With DFT (r2SCAN), we obtain for an H atom (of a hydroxyl; nearest O at 0.971 and 2.08 Å; its O has Ga at 1.92 Å (which has 5 O), In at 2.18 Å (5 O)) at interstitial H (charge -1; as a hydroxyl; nearest metals Ga at 2.4 Å, In at 2.7 Å, Ga at 2.7 Å, In at 2.9 Å and Ga at 3.2 Å) in a-InGaZnO₄ (cooling rate 3 K/ps) (remark: such values missed their lab check, which had only other elements; a learned potential made the glass; it may ionize in a larger cell; metals trap two of the electrons, and in HSE06 such forms are almost never as stable as charge +1) a quadrupole coupling C_Q of ²H of 0.276 MHz and a field-gradient asymmetry η of 0.09.